| crystal | space group | theory | a-axis lattice constant [Å] | lattice parameter b [Å] | lattice constant c [Å] |
|---|---|---|---|---|---|
| triclinic MgZn5Te6 | #1 | GGA-PBEsol | 4.319 | 7.111 | 11.47 |